Simulation summary

Compound	Symmetry	System	Method	Remark	Dissociation barrier of adsorbed NH$_3$ (r2SCAN) [eV]	NH$_3$ dissociation TS energy (r2SCAN) [eV]	Final-state energy for NH$_3$ dissociation onto adjacent sites (r2SCAN) [eV]
Sr4Zn2Ge	Pnma	(101) surface	r²SCAN	on the first side of (101), N next to Sr, H to Ge and Sr	0.57	-0.22	-1.54